Computed values

According to DFT-r2SCAN, KLiCdO2 [C2/m] has a D_calc of 4.33 g/cc, an energy above the convex hull of competing phases of 7 meV atom⁻¹ and an atomisation energy per atom of 3.33 eV atom⁻¹.
According to r²SCAN+rVV10, rubidium tribromoplumbate [Cmcm] has a D_calc of 5.00 g/cc, an energy above the convex hull of competing phases of 8 meV atom⁻¹ and an atomisation energy per atom of 3.13 eV atom⁻¹.
At the r²SCAN+rVV10 level, yttrium oxide chloride [R-3m] shows a D_calc of 4.05 g/cc, an energy above the convex hull of competing phases of -107 meV atom⁻¹ and an atomisation energy per atom of 6.34 eV atom⁻¹.
At the DFT-r2SCAN level, RuBe2Si [Fm-3m] shows a D_calc of 5.92 g/cc, an energy above the convex hull of competing phases of 497 meV atom⁻¹, an atomisation energy per atom of 4.66 eV atom⁻¹ and a DOS at the Fermi level of 0.50 per eV per atom.